We ran HSE06 ΔSCF on r2SCAN+rVV10 geometries on a C atom (bonded to 2 C and O) of intact adsorbed hexafluoroacetylacetone (enol) on amorphous HfO2 with 6.7 F per nm² (coverage 0.84 per nm²) (remark: its lab check passed, but had no case like this; one small patch, and a learned potential made the glass; the surface is metastable, as it has a lower form; a bond of the surface opens) and found that its BE(C 1s) relative to E_vac of the surface prior to adsorption (single-line experimental calibration) is 292.93 eV.
We ran HSE06 ΔSCF on r2SCAN+rVV10 geometries on a surface C atom (bonded to 3 H, and to C of the adsorbate; 1.2 Å above the adsorbate-free surface's top heavy atom) beside reacted benzaldehyde (turned into C8H9O (with CH3 from the slab, on Si)) on TMS-silylated amorphous SiO2 with 2.1 O-SiMe3 and 2.1 OH per nm² (coverage = 0.69/nm2) (remark: its lab check passed, but had no case like this; one small patch, and a learned potential made the glass; the surface is metastable, as it has a lower form; other products may be lower) and found that its BE(C 1s) relative to E_vac of the surface prior to adsorption (single-line experimental calibration) is 289.78 eV.